DFT results

Al4CuPt2 (R-3m) by mBEEF → theoretical band gap 0.00 eV
YGa (Cmcm), +2% uniaxial strain along [100] by HSE12s → theoretical band gap 0.00 eV
CrCo2PdN (P4/mmm), +2.4% uniaxial strain along [001] by HSE03 → theoretical band gap 0.00 eV
Ir3Cd7 (Im-3m) by PBEsol → theoretical band gap 0.00 eV
SnIr7 (Fm-3m), +0.8% uniaxial strain along [110] by HSE06 → theoretical band gap 0.00 eV
Zn2CaO3 (Immm) by HSE06 → theoretical band gap 2.95 eV
WV2HfO10 (P4), at 10 GPa by r2SCANh → theoretical band gap 2.07 eV
C3S (I4/mcm) by DD-PBE0 → theoretical band gap 6.71 eV
C20H10F8O4 (P-1) by LDA → theoretical band gap 2.26 eV
magnesium orthostannate (P-3m1) by SCAN → theoretical band gap 2.55 eV
TlAg7 (Fm-3m) by PBEsol → theoretical band gap 0.00 eV
BaZrHf2O7 (C2), on the lattice of BaZrTi2O7 by DSH → theoretical band gap 6.79 eV
ditantalum silicide (I4/mcm) by HSE06 → theoretical band gap 0.00 eV [experimental value: band gap = 0 eV (metallic, no gap)]
LaCdGa2Al4 (P4/mmm) by HSE12s → theoretical band gap 0.00 eV
CClN (Pmmn), on the lattice of CBrN by HSE06+D3 → theoretical band gap 7.40 eV
Al6Si5 (R-3c), +2% uniaxial strain along [0001] by PBEsol → theoretical band gap 0.39 eV